DFT results

With HSE06, we obtain for C12H10O16Tb2 (P-1) (remark: 4f levels left out) a calculated band gap of 4.71 eV.

Calculations on ordered SnSe1.5S0.5 (R-3m) with r2SCAN+rVV10 shifted to the HSE06 gap yield a n_⊥c (λ = 589 nm) of 3.22 and a refractive index at 589 nm for light polarized along c of 3.03.

With r2SCAN+rVV10, we obtain for Y5CoBi2 (Pnma) a mean Y Bader volume of 19.6 Å^3, a mean Co Bader volume of 34.3 Å^3 and a mean Bi Bader volume of 43.0 Å^3.

With r2SCAN+U, we obtain for Ni2CoV3(PO4)6 (P1) an elastic constant C24 of -4.7 GPa, an elastic constant C25 of 0.7 GPa, an elastic constant C26 of -18.0 GPa, an elastic constant C34 of -8.1 GPa, an elastic constant C35 of -15.3 GPa and an elastic constant C36 of -2.6 GPa.

With r2SCAN, we obtain for YScPTe (R3m) a formation energy per atom of -1.65 eV/atom.

With r2SCAN, we obtain for Sc4Pd2CuIn (R-3m) a mean atomic volume of 18.8 Å3/atom.

Calculations on NbRh2Al3 (P4/mmm) with r2SCAN yield an imaginary part of the interband dielectric function at 3 eV of 14 and an imaginary part of the interband dielectric function at 5 eV of 6.2.

Calculations on C8H7ClO3 (P21) with r2SCAN+rVV10 yield a ΔE(VB1–VB2) of 0.00 eV.